Calculated properties

Formula; Case; Method; Remark; Result
gaseous RhOCl; name: chlorooxorhodium; ωB97M-V//ωB97X-D3(BJ); "not checked against measurements; spin-contaminated"; vertical ionization energy 10.13 eV
gaseous MoOClBr; name: bromochlorooxomolybdenum; PBE0-D3(BJ)//ωB97X-D3(BJ); not checked against measurements; "vertical ionization energy 9.36 eV; adiabatic ionization energy 9.08 eV; vertical electron affinity 1.91 eV; adiabatic electron affinity 2.00 eV; anion vertical detachment energy 2.09 eV"
gaseous SiCl2(OH2); name: aquadichlorosilicon; r²SCAN-D4//ωB97X-D3(BJ); not checked against measurements; "vertical ionization energy 8.92 eV; adiabatic ionization energy 7.92 eV; adiabatic electron affinity (the anion is in loosely held pieces) 1.28 eV; anion vertical detachment energy (the anion is in loosely held pieces) 1.98 eV"
gaseous AlCl2(dmp); name: dichloro(3-dimethylaminopropyl)aluminium; B2GP-PLYP-D3(BJ)//ωB97X-D3(BJ); not checked against measurements; "vertical ionization energy 9.45 eV; adiabatic ionization energy 8.31 eV"